Computed values

- the aqueous cleavage of the Si-O bond of Si(OSiH3)F2-OSiH3 (a cluster model of SiO2) by HF2⁻ with NH4⁺, 3 further explicit waters, etchant at 1 mol/L, its parts already together, an alternative to the lowest path found, associative path: ωB97M-V/SMD//B3LYP-D4 (remark: this method missed its lab check) Gibbs energy barrier at 25 °C (largest rise from the reactants or any minimum reached first) 30.4 kJ/mol